Simulation summary

When substitutional N on the Si site (NSi) in AlMnSi (I4mm) (in the growth environment that most promotes this defect) is calculated with r²SCAN with HSE06 band edges (remark: further charges may be stable), the defect formation energy at the valence band maximum (q = +1) is 4.88 eV, the defect formation energy at the valence band maximum (q = 0) is 5.88 eV, the defect formation energy at the valence band maximum (q = -1) is 6.71 eV, the defect formation energy at the valence band maximum (q = -2) is 7.82 eV and the defect formation energy at the valence band maximum (q = -3) is 9.07 eV. When substitutional Nb on the Ti site (NbTi) in Ti2Sr5N6 (C2/c) (in the growth environment that most promotes this defect) is calculated with r²SCAN with HSE06 band edges (remark: further charges may be stable), the defect formation energy at the valence band maximum (q = +1) is -0.90 eV and the defect formation energy at the valence band maximum (q = 0) is 1.05 eV.